X2-O5Sc2Si
functional: r²SCAN
formation energy: -3.56 eV per atom

BaSrPt [R3m]
functional: r²SCAN+rVV10
formation energy: -0.64 eV per atom

CaCdO2 [I41/amd]
functional: HSE06
formation energy: -2.04 eV per atom

AgBiI4 [No. 13]
functional: r²SCAN+D4
formation energy: -0.44 eV per atom

TmAgS2 [I41md]
functional: r²SCAN
formation energy: -1.55 eV per atom

SSeW [No. 58]
functional: vdW-DF3-opt2
formation energy: -0.73 eV per atom

Ge2MoNbSb2 [No. 51]
functional: r²SCAN
formation energy: -0.17 eV per atom

Ta8Mo7S [P4mm]
functional: r²SCAN+rVV10
formation energy: -0.29 eV per atom

Cu4Si [No. 63]
functional: r²SCAN
formation energy: -0.04 eV per atom

BaIr2Zn2 [I4/mmm]
functional: r²SCAN
formation energy: -0.26 eV per atom

B16CaY7 [No. 191]
functional: r²SCAN
formation energy: -0.57 eV per atom

F3IO5Zn3 [No. 65]
functional: r²SCAN+rVV10
formation energy: -1.52 eV per atom

double perovskite AlO6Sr2Ta [No. 225]
functional: MS2
formation energy: -3.17 eV per atom

O18Ru5Sr6 [No. 148]
functional: r²SCAN
formation energy: -2.08 eV per atom

Cs2SSe2Sn [No. 12]
functional: r²SCAN+rVV10
formation energy: -1.13 eV per atom

Cu3O4 [No. 128]
functional: r²SCAN+U
formation energy: -0.58 eV per atom

Ge4Hf3SbTe [No. 63]
functional: r²SCAN
formation energy: -0.57 eV per atom

SiC [Ima2]
functional: HSE06
formation energy: -0.20 eV per atom
measured: SiC (phase not stated): formation enthalpy = -0.325 eV/atom (298 K)

AlGeH3CO3 [No. 148]
functional: r²SCAN+D4
formation energy: -1.49 eV per atom

FeInMn2PdRh3 [No. 31]
functional: r²SCAN
formation energy: -0.42 eV per atom

InTeTm2 [No. 63]
functional: r²SCAN+rVV10
formation energy: -1.04 eV per atom

CdMg2Se2Te [No. 31]
functional: r²SCAN+rVV10
formation energy: -1.10 eV per atom

CrMg24O30V5 [No. 2]
functional: r²SCAN+U
formation energy: -2.83 eV per atom

HfP2Zn [No. 156]
functional: HSE06
formation energy: -0.74 eV per atom